{"compound": "an O vacancy near the interface of amorphous Al2O3 on bixbyite In2O3(001)", "system": "2.4 Å into the bixbyite In2O3 from interface 1", "method": "r²SCAN", "remark": "one site in one model; shallow levels aren't counted", "stable charge state across the band gap of bixbyite In2O3 [e]": 2}